MgGa2O4 (Fd-3m): theory against experiment

Lattice thermal conductivity at 300 K: calculated: Boltzmann equation in PET-MAD, on a structure that the potential relaxed and DFT didn't, by the Boltzmann equation in a learned potential 20.77 W/(m K) | experiment: 16.26 W/(m K) (thermal conductivity, spinel, single crystal, 298 K)